First-principles data

Crystal & System & Theory & Result \\
\hline
gas-phase reaction Mo(N(CH3)2)4 + Si(OH)(NH2)3 → Mo(OSi(NH2)3)(N(CH3)2)3 + HN(CH3)2 & second reactant: a molecular model of a silanol on nitride; surface modeled: silicon nitride & ωB97X-D3(BJ) & length of the reacting Mo–N bond in the first reactant 1.93 Å; Mayer's bond order for the reacting molybdenum-nitrogen bond in the first-listed reactant 0.96; Hirshfeld partial charge on the Mo atom of the first reactant 0.64 e; internuclear distance of the reacting H–O bond in the second reactant 0.96 Å; Mayer bond index for the H-O bond that reacts in the second reactant 0.94 \\
gas-phase ligand exchange Mo((CH3)3CN)2(N(CH3)2)2 + SiH2Cl2 → MoH((CH3)3CN)2(N(CH3)2) + SiHCl2N(CH3)2 & - & ωB97X-D3(BJ) & length of the reacting Mo–N bond in the first reactant 1.96 Å; Mayer's bond order for the reacting molybdenum-nitrogen bond in the first-listed reactant 0.81; Hirshfeld partial charge on the Mo atom of the first reactant 0.76 e; internuclear distance of the reacting Si–H bond in the second reactant 1.47 Å; Mayer bond index for the Si-H bond that reacts in the second reactant 0.94; Hirshfeld partial charge on the Si atom of the second reactant 0.35 e \\